Calculations on MgZn8As2Se4S2 (Imm2, No. 44) with r²SCAN+rVV10 yield an incompressibility of 67 GPa.